crystal of GaSb grown at anion share 0.54 and a temperature of 700 °C, with beryllium doping of 10^18.85 per cm³ by VASP (PBEsol) => log10 of the p-type carrier density in 1/cm³ 19.55, acceptor level above the valence band maximum 0.0100 eV, chemical potential excess over saturation -0.554 eV
GaAs with 45% GaSb, doped with 10^19.62 cm⁻³ Be, grown at 700 °C with anion share 0.59 by HSE (33% exact exchange) defect energies in mass action => log10 of the p-type carrier density in 1/cm³ 19.62, log10 dopant solubility [cm^-3] 19.89, chemical potential excess over saturation -0.120 eV
boron-doped silicon with a dopant concentration of 10^18.5 cm⁻³, grown at 1200 °C under a hydrogen partial pressure of 10^0 bar by our DFT code (r²SCAN) => log10 of the p-type carrier density in 1/cm³ 18.50, acceptor level above the valence band maximum 0.0274 eV, log10 dopant solubility [cm^-3] 20.15
Be-doped (10^19.15 cm⁻³) InAs alloyed with 47% GaAs and grown at 750 °C with an anion share of 0.7 by VASP (PBEsol with hybrid band edges) => log10 of the p-type carrier density in 1/cm³ 19.15, acceptor level above the valence band maximum 0.0173 eV, log₁₀ of the concentration of compensating charges in cm⁻³ 16.72, chemical potential excess over saturation -0.169 eV
crystal of SnSe grown at anion share 1 and a temperature of 500 °C, with sodium doping of 10^19 per cm³ by VASP (PBEsol with hybrid band edges) => log10 of the p-type carrier density in 1/cm³ 19.23, log₁₀ of the concentration of compensating charges in cm⁻³ 14.15, log10 dopant solubility [cm^-3] 20.05, chemical potential excess over saturation -0.318 eV
GaAs, doped with 10^19 cm⁻³ Be, grown at 600 °C with anion share 0.5 by VASP (PBEsol with hybrid band edges) => log10 of the p-type carrier density in 1/cm³ 19.00, acceptor level above the valence band maximum 0.0202 eV, chemical potential excess over saturation -0.196 eV
crystal of MoSe2 grown at anion share 0.65 and a temperature of 900 °C, with niobium doping of 10^20.7 per cm³ by VASP (PBEsol) => log10 of the p-type carrier density in 1/cm³ 20.70, log10 dopant solubility [cm^-3] 21.04, chemical potential excess over saturation -0.224 eV
zinc-doped InP with a dopant concentration of 10^17.3 cm⁻³, annealed at 475 °C after growth at 1000 °C, an anion share of 0.33 and a hydrogen partial pressure of 10^−1 bar by HSE (33% exact exchange) defect energies in mass action => log10 of the p-type carrier density in 1/cm³ 17.27, log₁₀ of the concentration of compensating charges in cm⁻³ 13.49, log10 dopant solubility [cm^-3] 20.15, chemical potential excess over saturation -0.895 eV
Ge–10% Si alloy grown at 900 °C with Ga and Sb concentrations of 10^20.3 and 10^19.8 cm⁻³ respectively by our DFT code (r²SCAN) => log10 of the p-type carrier density in 1/cm³ 20.13, acceptor level above the valence band maximum 0.0116 eV, log10 dopant solubility [cm^-3] 20.95
crystal of ZnTe grown at anion share 0.35 and a temperature of 900 °C, with phosphorus doping of 10^19 per cm³ by our DFT code (r²SCAN) => log10 of the p-type carrier density in 1/cm³ 19.00, acceptor level above the valence band maximum 0.0447 eV, log₁₀ of the concentration of compensating charges in cm⁻³ 12.51, chemical potential excess over saturation -0.594 eV
Ge with 10% Si, doped with 10^15.2 cm⁻³ Ga, grown at 425 °C by VASP (PBEsol with hybrid band edges) => log10 of the p-type carrier density in 1/cm³ 15.20, acceptor level above the valence band maximum 0.0117 eV
crystal of GaSb grown at anion share 0.2 and a temperature of 520 °C, with silicon doping of 10^18.5 per cm³ by VASP (PBEsol with hybrid band edges) => log10 of the p-type carrier density in 1/cm³ 18.58, acceptor level above the valence band maximum 0.0101 eV, log₁₀ of the concentration of compensating charges in cm⁻³ 14.78, log10 dopant solubility [cm^-3] 19.54, chemical potential excess over saturation -0.327 eV
GaSb with 10% AlSb, doped with 10^18.5 cm⁻³ Zn, grown at 525 °C with anion share 0.2 by VASP (PBEsol with hybrid band edges) => log10 of the p-type carrier density in 1/cm³ 18.51, log10 dopant solubility [cm^-3] 19.91, chemical potential excess over saturation -0.494 eV
GaSb, doped with 10^20.21 cm⁻³ Zn, grown at 700 °C with anion share 0.61 by HSE (33% exact exchange) defect energies in mass action => log10 of the p-type carrier density in 1/cm³ 20.21, log₁₀ of the concentration of compensating charges in cm⁻³ 16.86, chemical potential excess over saturation -0.229 eV
calcium-doped CuScO2 with a dopant concentration of 10^18.1 cm⁻³, annealed at 600 °C after growth at 650 °C, an anion share of 0.2, a copper share of 0.5 and a hydrogen partial pressure of 10^−1.5 bar by VASP (PBEsol with hybrid band edges) (remark: hydrogen from H2 or its compound with the anion, whichever gives it the lower chemical potential) => log10 of the p-type carrier density in 1/cm³ 17.34, log₁₀ of the concentration of compensating charges in cm⁻³ 16.81, chemical potential excess over saturation -0.233 eV
Ge, doped with 10^20.6 cm⁻³ Ga, grown at 900 °C by HSE (25% exact exchange in Si, 33% in Ge) defect energies with mass action => log10 of the p-type carrier density in 1/cm³ 20.60
Be-doped (10^18.5 cm⁻³) GaAs alloyed with 32% AlAs and grown at 600 °C with an anion share of 0.5 by our DFT code (r²SCAN) => log10 of the p-type carrier density in 1/cm³ 18.41, log10 dopant solubility [cm^-3] 19.93, chemical potential excess over saturation -0.520 eV
crystal of SnS grown at anion share 1 and a temperature of 275 °C, with sodium doping of 10^18.8 per cm³ by VASP (PBEsol with hybrid band edges) => log10 of the p-type carrier density in 1/cm³ 18.80, log10 dopant solubility [cm^-3] 19.61, chemical potential excess over saturation -0.192 eV
InAs with 47% GaAs, doped with 10^19.3 cm⁻³ Zn, grown at 500 °C with anion share 0.9 and 10^−1 bar of hydrogen, annealed at 400 °C by VASP (PBEsol with hybrid band edges) => log10 of the p-type carrier density in 1/cm³ 19.26, acceptor level above the valence band maximum 0.0190 eV, log₁₀ of the concentration of compensating charges in cm⁻³ 17.88, log10 dopant solubility [cm^-3] 19.19, chemical potential excess over saturation 0.0302 eV
crystal of BP grown at anion share 0.5 and a temperature of 1100 °C, with beryllium doping of 10^19.6 per cm³ by VASP (PBEsol with hybrid band edges) => log10 of the p-type carrier density in 1/cm³ 19.59, log10 dopant solubility [cm^-3] 18.90, chemical potential excess over saturation 0.394 eV
gallium-doped silicon grown at 1200 °C with a dopant concentration of 10^20.11 cm⁻³ by VASP (PBEsol with hybrid band edges) => log10 of the p-type carrier density in 1/cm³ 20.11, log₁₀ of the concentration of compensating charges in cm⁻³ 16.72, log10 dopant solubility [cm^-3] 20.04, chemical potential excess over saturation 0.0396 eV
crystal of ZnTe grown at anion share 0.25 and a temperature of 950 °C, with arsenic doping of 10^17.9 per cm³ by our DFT code (r²SCAN) => log10 of the p-type carrier density in 1/cm³ 18.12, log₁₀ of the concentration of compensating charges in cm⁻³ 12.38, log10 dopant solubility [cm^-3] 20.41, chemical potential excess over saturation -1.18 eV
ZnTe, doped with 10^17.4 cm⁻³ P, grown at 930 °C with anion share 0.6 and 10^0 bar of hydrogen, annealed at 400 °C by VASP (PBEsol with hybrid band edges) => log10 of the p-type carrier density in 1/cm³ 17.48, acceptor level above the valence band maximum 0.0447 eV, log₁₀ of the concentration of compensating charges in cm⁻³ 13.78, chemical potential excess over saturation -0.668 eV
Ge co-doped with Ga (10^19.9 cm⁻³) and Sn (10^20.7 cm⁻³) and grown at 900 °C by our DFT code (r²SCAN) => log10 of the p-type carrier density in 1/cm³ 19.90, chemical potential excess over saturation -0.213 eV